Q: What does PBE+D3(BJ) give for a sheet of CdI2-type hafnium disulfide (number of layers: 1)?
A: The formation energy is -1.60 eV/atom.

Task: estimate the PBE+D3(BJ) result for monoclinic gallium telluride.
Answer: formation energy -0.32 eV/atom
In experiments on GaTe (C2/m), the formation enthalpy is -78.8 kJ/mol (298 K, calorimetry).

Task: estimate the r²SCAN result for SnGeSi6O16 (space group C2) (remark: doubtful: it includes the strain energy of another functional's geometry).
Answer: formation energy -2.59 eV/atom

Q: What does r2SCAN+D3(BJ)-ATM+SOC give for tetragonal B2 Te5 (space group No. 87) (remark: doubtful: it includes the strain energy of another functional's geometry)?
A: The formation energy is 0.19 eV/atom.